{"formula": "monoclinic (P21/c) HfO2 with Ca on 3.12% of the cation sites and compensating vacancies on 1.56% of the O sites", "case": "clamped to the polar phase's (001) plane at +1% biaxial strain, in its own lowest orientation, one quasi-random Hf31CaO63 cell", "xc": "HSE06 on r²SCAN+rVV10 geometries", "remark": "not checked against measurements", "HOMO energy relative to the polar Pca2_1 film, anion-aligned [eV]": -0.04, "conduction band edge relative to that of the polar Pca21 film, with levels aligned at the anions [eV]": 0.22}
{"formula": "amorphous In-Ga-Zn oxide (In:Ga:Zn = 5:1:6)", "case": "O atom (neighbours Zn at 1.91 Å (which has 4 O), In at 2.15 Å (5 O), In at 2.35 Å (6 O), In at 2.43 Å (6 O); 2.79 Å from the defect) at an O vacancy (charge +2; the missing O was bonded to 2 In and 2 Zn; nearest metals Zn at 1.9 Å, In at 2.2 Å, In at 2.3 Å, Zn at 2.6 Å and Ga at 3.2 Å), 1 eV broadening, energy scale calibrated to ZnO's measured peak", "xc": "LAK with a full core hole on r²SCAN geometries", "remark": "such values missed their lab check; a learned potential made the glass", "O K-edge onset energy (σ = 0.25 Mb) [eV]": 531.05, "O K-edge XAS centroid (528–548 eV) [eV]": 538.15, "X-ray absorption peak energy E_p (O K edge, 1st of 3 peaks) [eV]": 533.3, "energy of the 2nd of 3 peaks in the O K-edge XANES [eV]": 537.0, "oxygen K-edge NEXAFS peak position (3rd peak out of 3) [eV]": 542.9}
{"formula": "elementary step RuCl₂(CO)₃(ads) + H(ads) → RuCl(CO)₃(ads) + HCl(ads) on CsCl-type RuSi(110) with Ru/Si termination", "xc": "RPBE//rev-vdW-DF2", "remark": "this method puts whole depositions too far uphill", "energy change of the surface reaction, each species adsorbed on its own [eV]": 0.35}
{"formula": "Al(N(CH₃)₂)2Br on Al-terminated Al₃Ti(110)", "xc": "rev-vdW-DF2", "ZPE change on adsorption [eV]": 0.05, "adsorbate net charge from Bader charge analysis [e]": -1.06, "ΔΦ upon adsorption (1 adsorbate per 1.4 nm²) [eV]": -0.32, "wavenumber of the stiffest harmonic adsorbate mode [1/cm]": 3013}